Simulation summary

IrTiSi2(001) surface in P21/m, #11 (thickness t = 18.1 Å) was studied in r²SCAN+rVV10, where its vacuum work function equals 5.04 eV.
Within DFT (PBEsol), a substitutional Cs impurity at the K site in Bi2K in Fd-3m, #227 (site fraction 1/8) is found to have a substitution energy of -0.04 eV.
A (110) slab of BP (thickness ~10 Å, As replacing the outermost P atoms) was studied in DFT (PBEsol), where its E_vac − E_CBM equals 4.80 eV.
A (110) slab of GaSb (thickness ~9 Å, P replacing the outermost Sb atoms) was studied in DFT (PBE), where its mean nearest-neighbour (NN) spacing equals 2.487 Å, its thickness d from the bottommost to the topmost atom equals 6.358 Å and its nearest-neighbour distance from a substitution site to the rest of the slab equals 2.382 Å.
Within PBE+D3(BJ), a substitutional P impurity at the S site (2-fold site) in Sb2S3 in Pnma, #62 (doped with 4.17% phosphorus) is found to have a cell length a of 11.19 Å, a lattice constant b of 3.834 Å, a c-axis lattice parameter of 10.88 Å, a mean dopant–neighbour distance over the 2 closest atoms of 2.607 Å and a relative variation of the volume per atom of -0.292 %.
Within DFT (PBEsol), a neutral Fe vacancy in NiFe in R-3m, #166 (32 atoms per supercell) is found to have a mean outward displacement of first-shell atoms from the defect site of -0.037 Å and a largest atomic shift in the host crystal of 0.051 Å.
Within PET-OMat-S (machine-learned potential), a neutral Ge vacancy in Ta2SiGe in Pmm2 (32-atom cell, from the pure elements) is found to have a defect formation enthalpy ΔHf of 2.12 eV.
Within BLYP, Au2O3(010) surface in Fdd2, #43 (thickness t = 9.6 Å) is found to have a calculated smallest direct gap of 0.297 eV.
Within PET-OMAD-S (machine-learned potential), 2H-ZnS(11-20) surface (thickness t = 7.7 Å) is found to have a surface energy γ of 0.45 J m-2.
C49 HfSi2(001) surface in Cmcm, #63 (thickness t = 5.5 Å) was studied in DFT (PBE), where its mean nearest-neighbour (NN) spacing equals 2.538 Å, its z_max − z_min of the slab's atomic positions equals 3.872 Å and its separation of the closest pair of atoms equals 2.372 Å.
PtZrGe2 in Pmma, #51 was studied in DFT (PBE), where its density of electronic states g(E) within roughly 0.4 eV on either side of the Fermi level equals 0.496 states/eV per atom.
Within DFT-LDA, Co3Ir2(001) surface in Immm, #71 (thickness t = 12.9 Å) is found to have a density of electronic states g(E) within roughly 0.2 eV on either side of the Fermi level of 1.586 states/eV per atom, a spin polarisation near the Fermi level of -18.40 % and a largest local spin magnetic moment μ_spin of 1.554 μ_B.
Within HSE06 hybrid DFT, Al3GaPAs3(11-20) surface in R3m, #160 (thickness t = 10.0 Å) is found to have a valence band maximum below the vacuum level of 5.78 eV.
MnP-type NiGe(100) surface (thickness t = 10.7 Å) was studied in PET-OMat-S (machine-learned potential), where its surface energy γ equals 1.63 J m-2.
Within MACE-MPA-0 (machine-learned potential), ZrSe2 in P21/c, #14 is found to have a V/N of 23.5 Å³ per atom.
Within DFT (PBEsol), Al5Mo(10-10) surface in P6322, #182 (thickness t = 8.5 Å) is found to have a vacuum work function of 4.17 eV.
Within vdW-DF, a 2D sheet of MoSSe in Cm, #8 (N = 3 layers) (remark: doubtful) is found to have an E_vac − E_CBM of 4.41 eV.
Within DFT (PBEsol), Ni2BaAs2(001) surface in C2/m, #12 (thickness t = 3.9 Å) is found to have a vacuum work function of 4.41 eV.
Within PBE+D3, a 2D sheet of BiSb3Se3Te3 in Pm, #6 (number of layers: 1) is found to have a calculated energy gap of 0.79 eV.
The (0001) surface of hcp Cu in P63/mmc (10.6 Å film) was studied in rSCAN, where its density of electronic states g(E) within roughly 0.2 eV on either side of the Fermi level equals 0.332 states/eV per atom.
A (100) slab of BiIn (thickness ~7 Å, P replacing the outermost Bi atoms) was studied in DFT (PBEsol), where its valence band maximum below the vacuum level equals 4.46 eV.
Co2CaAs2(101) surface in I4/mmm, #139 (thickness t = 3.7 Å) was studied in DFT-LDA (remark: doubtful: it includes the strain energy of another functional's geometry), where its surface energy γ equals 1.29 J m-2.
Within DFT (PBE), the (11-20) surface of ferroelectric LiNbO3 in R3c (5.2 Å film) is found to have a surface energy γ of 0.75 J m-2.
Within PET-OMAD-S (machine-learned potential), SnPdAg2(11-20) surface in P3m1, #156 (thickness t = 4.6 Å) is found to have a surface energy γ of 0.87 J m-2.